Calculated properties

rev-vdW-DF2//r2SCAN+rVV10 run on Fe2O3(01-12) (α phase, bare surface), reaction Fe(hfac)2* + Hhfac(g) → Fe(hfac)3* + H* (on O) at a top Fe atom (originally bonded to 5 O), lateral cell area of 1.35 nm² (remark: not checked against measurements; a state may be metastable; crowded by its periodic images) finished: energy change on ligand uptake = -1.36 eV
HSE06 ΔSCF on r2SCAN geometries run on cubic Y2O3, Ge–N complex (Ge_Y–N_O), charge 0, on the Y site with 6 O at 2.25 to 2.33 Å, atom: Ge with 1 N at 1.83 Å and 3 O at 1.86 to 1.88 Å, part of the defect (remark: such values missed their lab check) finished: Ge 2p BE shift referenced to the germanium-on-yttrium defect with charge +1 = -1.03 eV
HSE06 (partly with r2SCAN force constants) + T-matrix and Boltzmann transport run on monoclinic Ga2O3, vanadium atom occupying a Ga lattice site, q = +2 defects on Ga(oct) sites at 1E20/cm³, excl. free-carrier scattering (remark: the same calculation in r2SCAN missed its lab check on dopants that give free carriers; the change in the bonds probably reaches beyond the atoms calculated; the longest shear waves are probably too slow) finished: mode-averaged phonon scattering rate at 1 THz due solely to defect-induced mass disorder = 0.0056 ns⁻¹
harmonic transition-state theory on RPBE//rev-vdW-DF2 run on formation of CH2CH2OH* and H* from CH3CH2OH* on the Ir(111) slab with EtCp preadsorbed at a surface density of 1.9 nm⁻², simulation cell of 1.61 nm² in the surface plane (remark: any barrier to entering the layer is left out) finished: log₁₀ of the reaction probability per gas-surface collision at 300 °C, without blocking by the layer = -15.5
RPBE run on Ir diffusion in fcc Rh (bulk) (remark: the same calculation in r2SCAN missed its lab check) finished: activation energy for migration of the Ir–vacancy pair on Rh sites = 2.12 eV
rev-vdW-DF2//r2SCAN+rVV10 run on fivefold-coordinated site on GaF3(01-12), ligand transfer F* + SiCl3(CH3) → Cl* + SiFCl2(CH3), which hands Cl to a top Ga atom (originally bonded to 5 F), lateral cell area of 2.01 nm² (remark: not checked against measurements; the ligand ends on another atom) finished: energy of reaction between the separated reactants and the separated products = -0.70 eV, desorption energy (E_des) of the gas-phase product = 0.41 eV
r²SCAN run on amorphous oxide of In and Zn in the atomic ratio 1:5, O atom (bonded to 1 In and 3 Zn; 3.07 Å from the defect) at an O vacancy holding one H (charge -1; as H on metal; the missing O was bonded to 4 Zn; nearest metals Zn at 1.7 Å, Zn at 1.8 Å, Zn at 1.9 Å, Zn at 2.1 Å and Zn at 3.2 Å) (remark: such values missed their lab check; a learned potential made the glass; it may ionize in a larger cell; metals trap two of the electrons, and in HSE06 such forms are almost never as stable as charge +1; the sign means little, as η is near 1) finished: nuclear quadrupole coupling constant C_Q of ¹⁷O = -1.42 MHz, electric field gradient asymmetry parameter = 0.93
r2SCAN+rVV10 run on α-cristobalite SiO2(101) surface with 4.9 single silanol groups per nm², band of the O-H stretch of weakly hydrogen-bonded OH bonded to Si (the higher in wavenumber of 2 such; 2 modes per cell) at the reacting site before the step O-H* + SiMe3(NC4H8) → O-SiMe2(NC4H8)* + CH4, lateral cell size 1.6 nm² (remark: such values missed their lab check in r2SCAN+rVV10) finished: intensity-weighted band center in the harmonic approximation = 3773 1/cm, vibrational wavenumber in the harmonic approximation with hydrogen exchanged for deuterium = 2748 1/cm